Calculated properties

- orthorhombic CHf2N2V (space group Immm), -2.4% biaxial strain in the (001) plane: PET-MAD-S 1.6 (machine-learned potential) E_strain 21.39 meV/atom, mean in-plane stress σ∥ (positive = tensile) -13.72 GPa
- hexagonal Ba4Nb2O9 (space group P63/m), +1.6% biaxial strain in the (0001) plane: PBEsol E_strain 3.783 meV/atom, mean in-plane stress σ∥ (positive = tensile) 2.273 GPa
- orthorhombic NbP2V (space group Imm2), -4.5% biaxial strain in the (001) plane: SevenNet-0 (machine-learned potential) E_strain 50.34 meV/atom, mean in-plane stress σ∥ (positive = tensile) -11.60 GPa
- trigonal HfSSe (space group P3m1), -1% biaxial strain in the (0001) plane: PBE+D3(BJ) E_strain 2.372 meV/atom, mean in-plane stress σ∥ (positive = tensile) -1.613 GPa